Crystal; Space group; System; Functional; Remark; Result
TiPbBa2O6; P4mm, no. 99; (112) facet; r2SCAN; may be polar; γ_surf 1.14 J/m²
LiAl7; Fm-3m; -; r2SCAN; -; "shear modulus G 47 GPa; Young's modulus of elasticity 119 GPa"
LuPtSn; F-43m; (110) surface; LDA; -; γ_surf 1.40 J/m²
Cr7Au3O12; P6_3/mcm, no. 193; -; r2SCAN+U; -; compression modulus 173 GPa